Computed values

Task: estimate the LAK result for TaNb₂WCo₈ in R3m (ferromagnetic order) (remark: doubtful: it includes the strain energy of another functional's geometry).
Answer: ΔHf 0.0 eV per atom

Task: estimate the r2SCAN result for Y2MnFeO6 in Fm-3m (remark: doubtful: it includes the strain energy of another functional's geometry).
Answer: ΔHf -2.7 eV per atom

Q: What does PBEsol give for In₃Al₃P₄As₂ in Cm?
A: The ΔHf is -0.3 eV per atom.

Task: estimate the PBE result for ordered Mg₀.₈Cd₀.₂O in Immm (remark: doubtful: the cell isn't fully relaxed).
Answer: ΔHf -2.3 eV per atom

Q: What does PET-OMat-S (machine-learned potential) give for Mg₄MnN₄ in P4̄3m?
A: The ΔHf is -0.1 eV per atom.

Task: estimate the PBE result for B₃PAsSb in Imm2 (remark: doubtful: it includes the strain energy of another functional's geometry).
Answer: ΔHf 0.1 eV per atom

Q: What does PBE give for Pt4GeSi3 in Cmc21?
A: The ΔHf is -0.6 eV per atom.

Q: What does PBE give for a nanosheet of VSe₂?
A: The ΔHf is -0.7 eV per atom.

Task: estimate the TPSS result for BeZn₂ in Amm2 (remark: doubtful: it includes the strain energy of another functional's geometry).
Answer: ΔHf 0.1 eV per atom

Task: estimate the r2SCAN+rVV10 result for Zr3Ti2O10 in I4/mmm (remark: doubtful: it includes the strain energy of another functional's geometry).
Answer: ΔHf -3.5 eV per atom

Task: estimate the LDA result for YGaAl₂O₆ in R32 (R32 ordered phase, 0% dissimilar pairs) (remark: doubtful: it includes the strain energy of another functional's geometry).
Answer: ΔHf -3.1 eV per atom

Q: What does r2SCAN give for ordered Mg₀.₂₅Cd₀.₅Zn₀.₂₅S in P3m1?
A: The ΔHf is -1.0 eV per atom.

Q: What does SevenNet-0 (machine-learned potential) give for Ir3Al in P-3m1?
A: The ΔHf is -0.3 eV per atom.

Task: estimate the PET-MAD-S 1.6 (machine-learned potential) result for Hg₂MgSe₂Te in Immm.
Answer: ΔHf -0.5 eV per atom

Q: What does r2SCAN give for TiSiO₄ in P6₃mc?
A: The ΔHf is -3.1 eV per atom.

Task: estimate the PBE result for ordered Hf₀.₂₅Zr₀.₅Ti₀.₂₅O₂ in I4̄2m.
Answer: ΔHf -3.4 eV per atom

Q: What does r2SCAN give for WN in P63mc?
A: The ΔHf is -0.1 eV per atom.
As measured, WN (δ, WC-type, P-6m2) has a formation enthalpy of -24.5 kJ/mol (298 K).

Q: What does SevenNet-l3i5+D3(BJ) (machine-learned potential) give for ordered BaZr₀.₅Ti₀.₅O₃ in Amm2?
A: The ΔHf is -3.2 eV per atom.

Task: estimate the PBE result for ordered Cd₀.₅Hg₀.₅S in R3m.
Answer: ΔHf -0.4 eV per atom

Task: estimate the WC result for spinel CdCr₂Se₄ (remark: doubtful: it includes the strain energy of another functional's geometry).
Answer: ΔHf -0.6 eV per atom

Q: What does LAK give for Ge₂SbAsTe₅ in P3m1 (remark: doubtful: it includes the strain energy of another functional's geometry)?
A: The ΔHf is 0.1 eV per atom.

Q: What does MACE-MPA-0 (machine-learned potential) give for ordered Li₂HfSi₀.₅Ge₀.₅O₅ in P4̄m2?
A: The ΔHf is -2.8 eV per atom.

Q: What does SevenNet-0 (machine-learned potential) give for AlTaO₄ in C2/c?
A: The ΔHf is -2.9 eV per atom.

Task: estimate the SevenNet-0+D3(BJ) (machine-learned potential) result for Sr₂ScTaO₆ in C2/m.
Answer: ΔHf -3.3 eV per atom